DFT results

Tb2FeC4 [Ibam, No. 72] by DFT-r2SCAN => K0 152 GPa
Y2Zr2O5Se2 [I4/mmm, No. 139] by r2SCAN with spin–orbit coupling => spin splitting ΔEVB 0.00 meV, VB spin-splitting coefficient α 0.00 eV Å, conduction-band spin splitting 0.00 meV, spin-splitting strength α in the conduction band 0.00 eV Å
MoPd8Pt2 [P-1, No. 2] by DFT-r2SCAN => formation energy per atom -0.09 eV/atom
Sr2AgSn [Fm-3m, No. 225] by DFT-r2SCAN (remark: elastically unstable) => C11 29.9 GPa, C12 38.2 GPa, C44 26.7 GPa
Ni3Cu2Si2 [R-3m, No. 166] by DFT-r2SCAN => Ni 3d partial density of states at the Fermi level per eV per Ni atom 0.36, Cu 3d partial density of states at the Fermi level per eV per Cu atom 0.13, Si 3p partial density of states at the Fermi level per eV per Si atom 0.32
DyTa7O19 [P-6c2, No. 188] by DFT-r2SCAN => energy separation between the two highest valence bands 0.00 eV
Th(SeO3)(SeO4) [P21/c] by DFT-r2SCAN => energy separation between the two highest valence bands 0.00 eV
YScCS [P63mc, No. 186] by DFT-HSE06 => computed electronic band gap 0.59 eV
Cd2SnGeAs4 [I-42m, No. 121] by r2SCAN+rVV10 => C11 79.7 GPa, C12 49.3 GPa, C13 48.8 GPa, C33 89.9 GPa, C44 34.1 GPa, C66 33.8 GPa
VRhSb [F-43m, No. 216] by DFT-r2SCAN => N(EF) including spin-orbit coupling 0.59 per eV per atom
K2As2Se3S [P1] by r2SCAN+rVV10 shifted to the HSE06 gap => n∞ 2.53, electronic part of the relative permittivity (εel) 6.40, n(589 nm) 2.93, optical anisotropy Δn in the long-wavelength limit 0.887, birefringence Δn at 589 nm 1.443, direct optical absorption onset E_onset at 1 μm⁻¹ 2.36 eV
V4C2SbS [P-6m2, No. 187] by DFT-r2SCAN => shear modulus G 73.5 GPa, tensile modulus 190 GPa, lateral contraction ratio ν 0.29, volumetric mass density 6.37 g/cm^3, modulus of hydrostatic compression 150 GPa, universal anisotropic index 0.17